Calculated properties

At the PBEsol ΔSCF on r²SCAN+rVV10 geometries level, an O atom (in C2H3O2; bonded to C; accepting an H bond from N) of reacted acetic acid (split into C2H3O2 (on Hf) and H (on N)) on HfO2(001) (monoclinic, aminated, 3.8 bridging NH2 + 3.8 bridging OH per nm²) (coverage 0.95 per nm²) (remark: its lab check passed, but had no case like this; the surface is metastable, as it has a lower form; other products may be lower) shows an O 1s core-level binding energy (CLBE, from the surface's pre-adsorption vacuum level, aligned to one measured peak) of 536.21 eV and an oxygen 1s core-electron binding energy shift (ΔCEBE) from the same level in the substrate of 1.40 eV. According to PBEsol ΔSCF on r²SCAN+rVV10 geometries, an O atom (in C12H15HfO; bonded to H and Hf; accepting 2 H bonds from O) of the adsorbed product of the step O-Hf(MeCp)2(OMe)* + H2O → O-Hf(MeCp)2(OH)* + MeOH (earlier: Hf(MeCp)2Me(OMe) binds at O-H and loses Me as CH4) on (101)-oriented α-cristobalite SiO2 with a single-silanol surface concentration of 4.9 × 10¹⁴ cm⁻² (coverage 0.61 per nm²) (remark: its lab check passed, but had no case like this; the product may have lower forms) has an O 1s core-level binding energy (CLBE, from the surface's pre-adsorption vacuum level, aligned to one measured peak) of 537.53 eV and an oxygen 1s core-electron binding energy shift (ΔCEBE) from the same level in the substrate of -0.42 eV. According to r²SCAN ΔSCF on r²SCAN+rVV10 geometries, a surface O atom (bonded to H and Al, and to Al of the adsorbate; 0.1 Å below the adsorbate-free surface's top heavy atom) beside intact adsorbed AlCl3 on amorphous Al2O3 with 7.2 OH per nm² (coverage 0.90 per nm²) (remark: its lab check passed, but had no case like this; one small patch, and a learned potential made the glass; the surface is metastable, as it has a lower form; a bond of the surface opens) has an O 1s core-level binding energy (CLBE, from the surface's pre-adsorption vacuum level, aligned to one measured peak) of 538.40 eV, an oxygen 1s core-electron binding energy shift (ΔCEBE) from the same level in the substrate of 2.37 eV, an O 1s CLS in the initial-state approximation, relative to the substrate peak of 1.44 eV and a final-state term of ΔE_B(O 1s) relative to the substrate peak of 0.93 eV.